PBEsol gives ordered Mg0.5Cd0.5Se0.75Te0.25 (Pm, #6) (remark: doubtful) a static dielectric constant of 9.2.
r2SCAN+D3(BJ) predicts that Ga2GeSe (I-42d, #122) (remark: doubtful) has a static dielectric constant of 15.4.
r2SCAN predicts that AgO2Sr (C2/m, #12) (+1.2% uniaxial strain along [001]) (remark: doubtful) has a static dielectric constant of 17.3.
r2SCAN gives Zn3SSeTe (Cm) (+1.12% shear strain between [001] and [010]) a static dielectric constant of 9.8.
r2SCAN gives LaMoN3 (Pmc21, #26) (+1.6% uniaxial strain along [010], other dimensions held) a static dielectric constant of 130.8.
PBEsol predicts that CaBi2SnO6 (R3) (+0.5% uniaxial strain along [11-20]) has a static dielectric constant of 36.4.
PBEsol gives ordered Mg0.5Cd0.25Zn0.25Te (P-4m2, #115) (+3% biaxial strain in the (110) plane) (remark: doubtful) a static dielectric constant of 10.1.
PBEsol+U+D3(BJ) predicts that Mg2BiSbO6 (R-3) has a static dielectric constant of 18.9.
PBEsol gives Cl4GaINa4 (C2/m, #12) a static dielectric constant of 14.2.
r2SCAN predicts that ordered BaAl0.5Ga1.5Se4 (Pm, #6) has a static dielectric constant of 8.9.
PBEsol gives BaBiFMg (P4/nmm, #129) (+1% biaxial strain in the (001) plane) (remark: doubtful) a static dielectric constant of 18.0.
r2SCAN predicts that gallium(III) telluride (I41md, #109) (+1.5% biaxial strain in the (001) plane) has a static dielectric constant of 9.2.